DFT-PBEsol run on MnNi₂Zn(100) (No. 139), t_film = 7.5 Å finished: D(E) averaged from about 0.2 eV below to about 0.2 eV above EF = 0.538 states/eV per atom, spin polarisation near the Fermi level = -19.82 %, largest on-site spin moment = 3.767 μB
optB88-vdW run on Cr₅Ir(110) (No. 123), t_film = 6.0 Å (remark: doubtful) finished: D(E) averaged from about 0.2 eV below to about 0.2 eV above EF = 1.163 states/eV per atom, spin polarisation near the Fermi level = 18.06 %, largest on-site spin moment = 1.915 μB